Simulation summary

Crystal	Space group	System	Functional	Result
tungsten dioxide	-	free-standing 2D crystal	rSCAN	E$_{vac}$ − E$_{CBM}$ 5.07 eV
AuBr	-	sheet	PBEsol	mean NN distance 2.771 angstrom; separation of the outermost nuclei along the surface normal 4.280 angstrom; a-axis lattice constant 4.115 angstrom; average distance from the Au site to its 7 nearest neighbors 2.783 angstrom
Ba$_{3}$ZrTi$_{2}$O$_{9}$	Pmm2	-	PBEsol	atomic volume 13.4 Å3/atom
L10 TiGa	P4/mmm	+1.2% uniaxial strain along [001]	PBE	a-axis lattice constant 2.804 angstrom; lattice constant c 4.020 angstrom; mass per unit volume 6.178 g/cm^3; mean NN distance 2.804 angstrom; smallest first-neighbour distance of titanium 2.804 angstrom; distance from Ti to its farthest first-shell neighbor 2.823 angstrom